Simulation summary

- AgIn2PSe2 (#119), (001) plane strained biaxially by +1%, remaining dimensions unchanged: HSE (remark: without LO-TO splitting) top zone-centre optical mode 311 cm⁻¹
- potassium iridium sulfide KIrS2 (#160): r²SCAN (remark: without LO-TO splitting) top zone-centre optical mode 348 cm⁻¹